DFT results

- rutile SnO2 in P42/mnm, S on O's site, in the growth that favours it most: r²SCAN with HSE06 band edges (remark: further charges may be stable) defect formation energy at mid-gap 2.43 eV
- NbRhSi(210) surface in No. 62, outermost layer Si, subsurface Nb: DFT-r2SCAN specific surface energy 2.42 J m⁻²
- Mn2RuSn(112) surface in No. 119, outermost layer Mn2RuSn, subsurface Mn2RuSn: DFT-r2SCAN outward relaxation of surface Sn atoms relative to the slab center 0.27 Å, outward relaxation of surface Mn atoms relative to the slab center 0.00 Å, outward relaxation of surface Ru atoms relative to the slab center -0.22 Å
- In2GeS4(301) surface in No. 62, outermost layer 2 S, subsurface 2 S and In, from the bulk band edges: DFT-HSE06 ionisation energy 6.22 eV
- discandium trisulfide in No. 12, P incorporated on the S sublattice, site 8j at 0.25 0.34 0.76: r²SCAN with HSE06 band edges zero-phonon line for electron capture in charge state 0 1.18 eV, Franck–Condon relaxation energy on electron trapping by the 0 charge state 0.49 eV, mean phonon energy of the q → q − 1 electron-capture transition with q = 0 34 meV, lower-bound estimate of the Huang–Rhys parameter S for electron trapping in charge state 0 14.3, classical NMP barrier (e⁻ capture, initial charge state 0) 0.24 eV, emission peak energy for radiative electron capture in charge state 0 0.68 eV
- ErNiGa(001) surface in No. 62, outermost layer Er, subsurface Ni: DFT-r2SCAN work function Φ 3.16 eV
- alpha-CsCl in Pm-3m, (211) surface, ending in CsCl over CsCl, from the bulk band edges: r²SCAN+rVV10 EA 0.25 eV
- BaLa2PdO5(100) surface in No. 127, outermost layer La, subsurface 2 O, from the bulk band edges: DFT-r2SCAN EA 0.89 eV